First-principles data

rutile germanium dioxide (space group P42/mnm), substitutional vanadium on the germanium site, charge 0, spin 1/2, about D2h symmetry, nucleus: V with 6 O at 1.91 to 1.92 Å, part of the defect and with the most spin; PBEsol on HSE06 geometries (remark: transition-metal guests' couplings missed their lab check; the orbital term is left out, and may be large); isotropic hyperfine constant a_iso of vanadium-51: -91.4 MHz; dipolar ⁵¹V hyperfine coupling T (A∥ = a_iso + 2T): -98.0 MHz
4H-silicon carbide, substitutional vanadium on the silicon site complexed with a hydrogen interstitial defect, 4H polytype, charge -1, spin 1/2, on the hexagonal site of Si, about Cs symmetry, nucleus: V with 1 H at 1.66 Å and 4 C at 1.97 to 2.07 Å, part of the defect and with the most spin; PBEsol on HSE06 geometries (remark: transition-metal guests' couplings missed their lab check; a mean over unlike nuclei or directions; the orbital term is left out, and may be large); isotropic hyperfine constant a_iso of vanadium-51: -63.9 MHz; dipolar ⁵¹V hyperfine coupling T (A∥ = a_iso + 2T): -75.0 MHz